First-principles data

When the reaction [C4H9O3P]H* + MoOCl4 → [C4H9O3P]MoOCl3* + HCl at a full inhibitor layer of butylphosphonic acid (bound by BuPO3H2 + OH* → PC4H10O3* + H2O; 3.4 per nm²) on a-SiO2 (4.1 OH/nm²) (surface cell area 1.45 nm²) is calculated with optB88-vdW//r2SCAN+rVV10 (remark: not checked against measurements; an unconfirmed saddle; one patch of a glass that a learned potential made; the slab has a lower form), the transition-state energy (relative to the separated reactants) is 0.03 eV and the activation barrier (from the adsorbed state) is 1.04 eV.